[r2SCAN] Ba₃Sc₂IrO₉ (space group Immm, No. 71): formation energy from the elements = -2.85 eV/atom
[r2SCAN] AgAlSi2As2P2 (space group P-4): crystal density = 4.01 g/cc, ΔE vs. competing phases = 34 meV/atom, cohesive energy per atom = 3.78 eV/atom